Calculated properties

Crystal & Symmetry & Method & Enthalpy of formation [eV/atom] \\
\hline
hexagonal HfPd2Al & P63/mmc, #194 & LAK & -0.7 \\